formula  system  functional  remark  result
cleavage of fluorine from surface-bound NbF2, with NbF and F both staying adsorbed, on NbSi2(10-12) terminated by silicon  -  harmonic transition-state theory on optB88-vdW//rev-vdW-DF2  the same calculation in rev-vdW-DF2 missed its lab check on barriers; the surface itself rearranges; the saddle has no imaginary mode on a rigid slab  lg(k_fwd/s⁻¹) at 200 °C 7.2; lg(k_fwd/s⁻¹) at 300 °C 8.2; lg(k_fwd/s⁻¹) at 400 °C 8.9
the reaction BH2Cl* → BHCl* + H* on Mo(110)  -  harmonic transition-state theory on rev-vdW-DF2  this method missed its lab check on barriers  lg(k_fwd/s⁻¹) at 200 °C 9.2; lg(k_fwd/s⁻¹) at 300 °C 10.0; lg(k_fwd/s⁻¹) at 400 °C 10.6; base-10 logarithm of the per-site reverse rate constant in s⁻¹ at 300 °C and unit coverages 8.5; log₁₀ of the surface reaction probability per collision from the gas phase at 300 °C 0.0
reaction Ti(N(CH3)2)2(HCl)(NH)* → Ti(N(CH3)2)2(NH)* + HCl* on N/Ti-terminated TiN(100)  -  harmonic transition-state theory on rev-vdW-DF2  this method missed its lab check on barriers; only an estimate, as no saddle converged; a reactant or product has no intact minimum; further bonds break past the saddle  lg(k_fwd/s⁻¹) at 200 °C 11.5; lg(k_fwd/s⁻¹) at 300 °C 12.0; lg(k_fwd/s⁻¹) at 400 °C 12.3
CH3C(CH)OH* → CH3C(CH)O* + H* on Al/Co-terminated CoAl(110)  -  harmonic transition-state theory on r2SCAN+rVV10//rev-vdW-DF2  the same calculation in rev-vdW-DF2 missed its lab check on barriers; the slab's lower magnetic state isn't used  lg(k_fwd/s⁻¹) at 200 °C 9.7; lg(k_fwd/s⁻¹) at 300 °C 10.3; lg(k_fwd/s⁻¹) at 400 °C 10.7; base-10 logarithm of the per-site reverse rate constant in s⁻¹ at 300 °C and unit coverages 2.6
reaction Ir(C2H4)2(Cp)* → Ir(cyclo[CCHCHCHCH])(C2H4)2* + H* on Ir(211) precovered with 5.5 H per nm²  1.82 nm² cell  harmonic transition-state theory on r2SCAN+rVV10//rev-vdW-DF2  the same calculation in rev-vdW-DF2 missed its lab check on clean surfaces' barriers; may be too fast, as any rise to the separated fragments isn't counted  lg(k_fwd/s⁻¹) at 200 °C 5.5; lg(k_fwd/s⁻¹) at 300 °C 7.0; lg(k_fwd/s⁻¹) at 400 °C 8.0; log10 of the reactive sticking coefficient at 300 °C, neglecting site blocking by the layer 0.0
SiBr3N(CH3)2(ads) → SiBr2N(CH3)2(ads) + Br(ads) on hexagonal MoSi2(10-11) (Si termination)  -  harmonic transition-state theory on optB88-vdW//rev-vdW-DF2  the same calculation in rev-vdW-DF2 missed its lab check on barriers; the saddle is mainly another motion than the bond's breaking  lg(k_fwd/s⁻¹) at 200 °C 4.0; lg(k_fwd/s⁻¹) at 300 °C 5.3; lg(k_fwd/s⁻¹) at 400 °C 6.2; log₁₀ of the surface reaction probability per collision from the gas phase at 300 °C -5.5
bond scission of adsorbed SiH3SiH2 that gives SiH3* and SiH2* on the Si-terminated (110) surface of Mo5Si3  -  harmonic transition-state theory on r2SCAN+rVV10//rev-vdW-DF2  the same calculation in rev-vdW-DF2 missed its lab check on barriers  lg(k_fwd/s⁻¹) at 200 °C 8.0; lg(k_fwd/s⁻¹) at 300 °C 8.6; lg(k_fwd/s⁻¹) at 400 °C 9.0; base-10 logarithm of the per-site reverse rate constant in s⁻¹ at 300 °C and unit coverages 3.2
AlF2* → AlF* + F* on Al/Ir-terminated IrAl(110)  -  harmonic transition-state theory on r2SCAN+rVV10//rev-vdW-DF2  the same calculation in rev-vdW-DF2 missed its lab check on barriers  lg(k_fwd/s⁻¹) at 200 °C 1.1; lg(k_fwd/s⁻¹) at 300 °C 3.2; lg(k_fwd/s⁻¹) at 400 °C 4.7; base-10 logarithm of the per-site reverse rate constant in s⁻¹ at 300 °C and unit coverages 10.7
the reaction NiCp(NO)* + H* → Ni(NO)* + CpH* on Si-terminated NiSi2(111)  -  harmonic transition-state theory on RPBE//rev-vdW-DF2  a much lower path may exist  log10 of the site-normalized forward rate constant in s⁻¹ at unit coverages, 200 °C 0.2; log10 of the site-normalized forward rate constant in s⁻¹ at unit coverages, 300 °C 2.7; log10 of the site-normalized forward rate constant in s⁻¹ at unit coverages, 400 °C 4.4; base-10 logarithm of the per-site reverse rate constant in s⁻¹ at 300 °C and unit coverages -1.4
CHCHCH* fragmentation step giving C2H2* + CH* on an Cu(111) slab  -  harmonic transition-state theory on RPBE//rev-vdW-DF2  -  lg(k_fwd/s⁻¹) at 200 °C -4.2; lg(k_fwd/s⁻¹) at 300 °C -1.2; lg(k_fwd/s⁻¹) at 400 °C 0.9; base-10 logarithm of the per-site reverse rate constant in s⁻¹ at 300 °C and unit coverages 6.8
the reaction MoO2Br2* → MoO2Br* + Br* on Si-terminated Mo3Si(110)  -  harmonic transition-state theory on RPBE//rev-vdW-DF2  it probably has a faster way to split  lg(k_fwd/s⁻¹) at 200 °C 10.5; lg(k_fwd/s⁻¹) at 300 °C 10.9; lg(k_fwd/s⁻¹) at 400 °C 11.3; base-10 logarithm of the per-site reverse rate constant in s⁻¹ at 300 °C and unit coverages 7.9; log₁₀ of the surface reaction probability per collision from the gas phase at 300 °C 0.0
the reaction NiCl2* + Al* → AlCl* + NiCl* on Al/Ni-terminated NiAl(110)  -  harmonic transition-state theory on RPBE//rev-vdW-DF2  a lower minimum lies just before the saddle  log10 of the site-normalized forward rate constant in s⁻¹ at unit coverages, 200 °C 11.1; log10 of the site-normalized forward rate constant in s⁻¹ at unit coverages, 300 °C 11.4; log10 of the site-normalized forward rate constant in s⁻¹ at unit coverages, 400 °C 11.5
the reaction Al(CH3)2I* → Al(CH3)I* + CH3* on Al-terminated Al3Ta(110)  -  harmonic transition-state theory on RPBE//rev-vdW-DF2  no saddle was found on the path  lg(k_fwd/s⁻¹) at 200 °C 13.0; lg(k_fwd/s⁻¹) at 300 °C 13.1; lg(k_fwd/s⁻¹) at 400 °C 13.1; base-10 logarithm of the per-site reverse rate constant in s⁻¹ at 300 °C and unit coverages 12.3; log₁₀ of the surface reaction probability per collision from the gas phase at 300 °C -0.2
surface reaction Ti(CH3CH(CH2)CH3)I3(ads) → TiI3(ads) + CH3CH(CH2)CH3(ads) on Al-terminated Al3Ti(110)  -  harmonic transition-state theory on r2SCAN+rVV10//rev-vdW-DF2  the same calculation in rev-vdW-DF2 missed its lab check on barriers; may include the slab's own magnetism; the program warned about an electronic state  lg(k_fwd/s⁻¹) at 200 °C 8.3; lg(k_fwd/s⁻¹) at 300 °C 9.1; lg(k_fwd/s⁻¹) at 400 °C 9.6; base-10 logarithm of the per-site reverse rate constant in s⁻¹ at 300 °C and unit coverages 7.9
reaction O2* → 2 O* on Al-terminated RuAl(100) precovered with 16.7 O per nm²  1.07 nm² cell  harmonic transition-state theory on RPBE//rev-vdW-DF2  the surface itself rearranges; the layer rearranges into a lower form than its reference; it may split as it lands; the layer has a lower arrangement that the search missed; the barrier may be too high, as the path starts above the reactants' lowest state; counts from the reactant's rearranged layer; the top may be too high, as its layer is in a higher form than the reactant's; no saddle was found on the path  lg(k_fwd/s⁻¹) at 200 °C 10.8; lg(k_fwd/s⁻¹) at 300 °C 11.3; lg(k_fwd/s⁻¹) at 400 °C 11.6
elementary step Rh(C2H5)F3* → RhF3* + C2H5* on RhAl(110) with mixed Al/Rh termination  -  harmonic transition-state theory on optB88-vdW//rev-vdW-DF2  the same calculation in rev-vdW-DF2 missed its lab check on barriers  lg(k_fwd/s⁻¹) at 200 °C -0.5; lg(k_fwd/s⁻¹) at 300 °C 2.1; lg(k_fwd/s⁻¹) at 400 °C 4.0; base-10 logarithm of the per-site reverse rate constant in s⁻¹ at 300 °C and unit coverages 13.1